With r2SCAN + spin-orbit coupling, we obtain for gamma-TiAl (space group P4/mmm) (remark: not checked against measurements) a Fermi surface area summed over both spins of 33.7 Å⁻², a mean Fermi velocity of 4.66 ×10⁵ m/s and a density of states at the Fermi level of 0.773 states/(eV atom). Calculations on Cd$_3$In (space group Pm$\bar{3}$m) with RPBE (remark: not checked against measurements; the lattice has imaginary phonons at 295 K in one or more functionals) yield a Fermi surface area summed over both spins of 31.9 Å⁻², a mean Fermi velocity of 13.9 ×10⁵ m/s and a density of states at the Fermi level of 0.381 states/(eV atom). With DFT (r2SCAN), we obtain for ScNi$_2$Si$_2$ (space group I4/mmm) (remark: not checked against measurements) a Fermi surface area summed over both spins of 33.5 Å⁻², a mean Fermi velocity of 4.86 ×10⁵ m/s and a density of states at the Fermi level of 0.678 states/(eV atom). Calculations on L10 NiZn with LAK (remark: not checked against measurements) yield a Fermi surface area summed over both spins of 30.7 Å⁻², a mean Fermi velocity of 8.34 ×10⁵ m/s and a density of states at the Fermi level of 0.269 states/(eV atom). Calculations on NiZnSb (space group F$\bar{4}$3m) with LAK (remark: not checked against measurements) yield a Fermi surface area summed over both spins of 30.9 Å⁻², a mean Fermi velocity of 9.22 ×10⁵ m/s and a density of states at the Fermi level of 0.359 states/(eV atom). With LAK, we obtain for L21 LuCu$_2$In (remark: not checked against measurements) a Fermi surface area summed over both spins of 21.5 Å⁻², a mean Fermi velocity of 7.80 ×10⁵ m/s and a density of states at the Fermi level of 0.329 states/(eV atom). Calculations on SrCu$_2$Ga (space group R$\bar{3}$m) with LAK (remark: not checked against measurements) yield a Fermi surface area summed over both spins of 24.4 Å⁻², a mean Fermi velocity of 8.56 ×10⁵ m/s and a density of states at the Fermi level of 0.469 states/(eV atom). Calculations on Li2RhGa (space group F-43m) with DFT (PBEsol) (remark: not checked against measurements) yield a Fermi surface area summed over both spins of 32.3 Å⁻², a mean Fermi velocity of 8.32 ×10⁵ m/s and a density of states at the Fermi level of 0.320 states/(eV atom).